Calculated properties

When TiLaRbO4 (space group P4/nmm) is calculated with r2SCAN meta-GGA, the V/N is 14.8 Å³ per atom.
When RhNb (space group P4/mmm) is calculated with r2SCAN meta-GGA, the ΔE_f is -0.45 eV/atom.
When TiSiS (space group P4/nmm) (compare: mixture) is calculated with DFT-LDA, the LDA equilibrium volume is 14.10 Å³ per atom and the LDA formation energy is -1.134 eV/atom.
When SnCoSc (space group Pnma) is calculated with r2SCAN meta-GGA, the D_calc is 7.06 g/cm3, the formation energy ΔE_cp relative to the most competing phases is 94 meV atom⁻¹, the E_coh is 4.39 eV/atom and the electronic density of states at the Fermi level N(E_F) is 0.59 per eV per atom.